Computed values

r²SCAN on HSE06 geometries predicts that a Sc-on-La substitution in A-lanthana (charge +1, spin 1/2, about Cs symmetry, nucleus: La with 7 O at 2.34 to 2.80 Å, 2.8 Å from the atom with the most spin, mean of 2 alike) has a spin density integrated over the atom's Voronoi cell of -0.006 electrons.
RPBE//rev-vdW-DF2 predicts that the reaction SiH3N(CH3)2* → N(CH3)2* + SiH3* on Si-terminated MnP-type RhSi(011) (axes b < a < c) precovered with 10.1 F per nm² (periodic surface cell of 1.58 square nanometres) (remark: the surface itself rearranges; the layer rearranges into a lower form than its reference; it may split as it lands; the layer has a lower arrangement that the search missed; the barrier may be far too high, as the path may not begin at the reactant's lowest pose; counts from the reactant's rearranged layer; the top may be too high, as its layer is in a higher form than the reactant's; may include a further rebuilding of the surface; only an estimate, as no saddle converged; further bonds break past the saddle) has an intrinsic activation energy of the surface step, from the adsorbed reactant of 0.64 eV.
CCSD(T)//ωB97X-D3(BJ) gives the gas-phase dissociative electron attachment e⁻ + MoCl4(OMe) → MoCl4⁻ + OCH3 (remark: not checked against measurements; a large triples correction) a thermochemical threshold Eth(0 K) of -0.42 eV.
HSE06 gives the oxygen vacancy near the interface between a HfO2/SiO2 stack and Si0.5Ge0.5(001) strained to the silicon lattice (1.1 Å into the amorphous SiO2 from interface 1, the upper (001) face of Si0.5Ge0.5 against SiO2, total charge 0, reaction: Si-Si + H2O → Si-OH + H-Si) (remark: one path at one site in one model; may include a change elsewhere in the stack; not checked against measurements) an activation barrier in the forward direction of 0.46 eV, a backward barrier of 2.74 eV and an energy of the final state relative to the initial state of -2.28 eV.
harmonic transition-state theory on RPBE//rev-vdW-DF2 gives SiH3N(CH3)2* dissociation to SiH2N(CH3)2* + H* on the (112) face of Si-terminated tetragonal WSi2 carrying 4.0 N(CH3)2 per nm² (periodic surface cell of 1.24 square nanometres) (remark: may be too fast, as any rise to the separated fragments isn't counted; the reactant is unbound in this method, so this means little) a 200 °C forward rate constant, log10(k/s⁻¹) of -11.6, a 300 °C forward rate constant, log10(k/s⁻¹) of -7.6 and a 400 °C forward rate constant, log10(k/s⁻¹) of -4.8.
ωB97M-V/SMD//B3LYP-D4 predicts that the intermediate in the aqueous cleavage of the Si-O bond of Si(OH)3-OH by water (helped by NH4⁺) (3 further explicit waters, etchant at 1 mol/L, associative path; at this point: adduct) has a Si–O(leaving group) Wiberg bond index of 0.47, an IAO partial charge of the central Si of 1.87 e and an IAO-derived partial atomic charge on the O being displaced of -0.81 e.
r2SCAN gives heavily zinc-doped GaAlAs2 (P-4m2) with 12.5% gallium-site substitution (1.4×10²¹ cm⁻³) (ordered alloy, neutral dopants in a periodic supercell, undoped r2SCAN lattice parameters, without SOC) (remark: not checked against measurements) a depth of the Fermi level below the VBM (pristine host, same hole density, compensating jellium) of 0.285 eV.
PBEsol predicts that an adsorbed Nb monomer at a type-B step (triangular microfacet) on Pd(111) (remark: the same calculation in r2SCAN+rVV10 missed its lab check on metal adatoms; the program warned about an electronic state; one such structure, met by chance) has an Ead from the free atom, after surface incorporation or rearrangement of -9.291 eV.
r2SCAN gives vacancy-mediated Y diffusion in RuSi (ruthenium monosilicide) [Pm-3m, no. 221] (on the Ru sublattice, in a pair with one Ru vacancy) a Bader atomic charge of yttrium in the transition-state configuration of 1.47 e, a transition-state yttrium magnetic moment of 0 Bohr magnetons, a transition-state relaxation volume of 19.1 Å3, a minimum Y-Si distance at the transition state of 2.70 Å and a minimum Y-Ru distance at the transition state of 2.78 Å.
ωB97X-D3(BJ) gives gaseous NiI2 a μ of 0.00 D.
HSE06-D3(BJ)//r²SCAN+rVV10 with a CCSD(T) cluster correction gives the etch step (*NH)SiF(CH3)2 + HF(g) + NH3(g) → *NH2 + NH3(g) + SiF2(CH3)2(g) (HF breaking the last Si-N back bond, with NH3 as the proton's relay) on α-cristobalite SiO2(101) surface with 4.9 single silanols/nm² (lateral cell size: 1.63 nm²) (remark: r2SCAN+rVV10 missed its lab check on barriers; a higher saddle may lie on the way; a proton is already shared or passed in the adsorbed state) an energy barrier from the adsorbed reactants to the transition state of 0.65 eV and an overall energy barrier (largest increase from any state to a subsequent one, including desorption) of 0.90 eV.
HSE06 gives a Si dangling bond (backed by two O and one Si) with added Cl near the interface of SiO2 on Si(001) (model 2) (0.9 Å deep in a-SiO2, measured from interface 1) (remark: one site in one model; shallow levels aren't counted; a lower structure may be missing) a stable charge state throughout the Si band gap of 0.00 e.